Calculated properties

Q: What does DFT-r2SCAN give for orthorhombic iridium tetrafluoride [Fdd2] (600 K)?
A: The median speed of heat-carrying phonons along the highest-κ direction is 1.8 km s⁻¹ and the τ_median of heat carriers along the axis of largest κ is 7.2 ps.

Task: estimate the DFT-r2SCAN result for tetragonal Cs2K2O5Te [P4_2/mnm].
Answer: Cs root mean square displacement (1D RMSD) at 0 K 0.048 Å, K root mean square displacement (1D RMSD) at 0 K 0.058 Å, Te root mean square displacement (1D RMSD) at 0 K 0.034 Å and O root mean square displacement (1D RMSD) at 0 K 0.067 Å

Task: estimate the DFT-r2SCAN result for cubic IrNbSn [F-43m].
Answer: specific heat cv at 298 K 0.175 J/(g K)

Task: estimate the DFT-r2SCAN result for tetragonal CrMgSe2 [P4/mmm].
Answer: vibrational free energy at 50 K 29 meV atom⁻¹, vibrational free energy at 100 K 25 meV atom⁻¹, vibrational free energy at 200 K 5 meV atom⁻¹, vibrational free energy at 298 K -25 meV atom⁻¹, vibrational free energy at 600 K -162 meV atom⁻¹ and vibrational free energy at 1000 K -404 meV atom⁻¹

Task: estimate the r²SCAN+SOC result for η-N3Ta2 (remark: The undoped crystal's own electrons and holes change the coefficient by 10 μV/K or more up to 10²¹ per cm³ at 300 K, up to 10²¹ at 600 K and up to 10²¹ at 900 K, and the second set's often at heavier doping and lower temperature too. Those values hang on the overlap, and on giving electrons and holes the same relaxation time. r2SCAN can close a real gap. HSE06 gives these bands no gap).
Answer: Seebeck coefficient Sa of the undoped material at 300 K 0 uV/K, Seebeck coefficient Sa of the undoped material at 600 K -3 uV/K, Seebeck coefficient Sa of the undoped material at 900 K -6 uV/K, intrinsic b-axis thermopower at 300 K 5 uV/K, intrinsic b-axis thermopower at 600 K 11 uV/K and intrinsic b-axis thermopower at 900 K 18 uV/K

Task: estimate the r²SCAN+rVV10 result for TlLuSe2 [R-3m] (at 600 K).
Answer: median free path of the heat carriers 3.9 nm, median group velocity of heat-carrying phonons 1.5 km s⁻¹ and median lifetime of heat-carrying phonons 2.8 ps

Q: What does DFT-r2SCAN give for Tb2Cr2C3 [C2/m]?
A: The Cr–C nearest-neighbor distance is 1.88 Å and the Tb–C nearest-neighbor distance is 2.48 Å.

Task: estimate the DFT-r2SCAN result for monoclinic silver metaborate [Cc].
Answer: ε(0) 5.8